formula; symmetry; system; method; remark; result
N3TiZr2; Immm; -; DFT-PBEsol; -; calculated band gap 0.0 eV
Bi2GeTe4; R3m; 2D sheet, 1L; DFT (LDA); -; cleavage energy 0.3 J/m2
Cd2MgO6Zn3; P3m1; neutral Cd-site vacancy (site 2 of 2), 36-atom cell, chemical potentials of the pure elements; PW91; doubtful: it includes the strain energy of another functional's geometry; formation energy 4.6 eV
GeSiO4; Cmmm; (100) surface, 12.3 Å film; HSE06@PBE; -; electron affinity 5.0 eV